Simulation summary

1. ordered Sr₀.₅Ca₀.₅SnO₃ (Pmn2₁, #31), Ge_Sn center, on 1 of 8 sublattice sites: HSE06 calculated widest gap near the Fermi level 3.710 eV, calculated gap between filled and empty levels 3.710 eV
2. Cu2ZnIn2S5 (P1), Si substituting for In (site 1 of 2), 1 in 8: HSE06 calculated widest gap near the Fermi level 1.197 eV, calculated gap between filled and empty levels 0.000 eV
3. Fe₃Nb₃SO₁₁ (P1, #1), mid pair: r²SCAN (remark: not the ground state) calculated widest gap near the Fermi level 0.669 eV, calculated gap between filled and empty levels 0.069 eV
4. BaCuN (P42/mmc), Mg substituting for Cu, 1 in 8: HSE06 calculated widest gap near the Fermi level 0.269 eV, calculated gap between filled and empty levels 0.000 eV
5. MnAlSi (Pnma, #62): TASK calculated widest gap near the Fermi level 0.829 eV, calculated gap between filled and empty levels 0.829 eV
6. Li3AlGa2O6 (C2/m), Ni substituting for Li (site 2 of 2), 1 in 12: HSE06 (remark: doubtful) calculated widest gap near the Fermi level 1.975 eV
7. Sr2AlNbO6 (Fm-3m), Re substituting for Nb, 1 in 4: MS-PBEl calculated widest gap near the Fermi level 1.796 eV, calculated gap between filled and empty levels 0.000 eV
8. Zn₇S₆Se (Cm, #8), Va_Zn (q = 0) center (site 3 of 7), 28-atom simulation cell: r²SCAN calculated widest gap near the Fermi level 2.608 eV, calculated gap between filled and empty levels 0.000 eV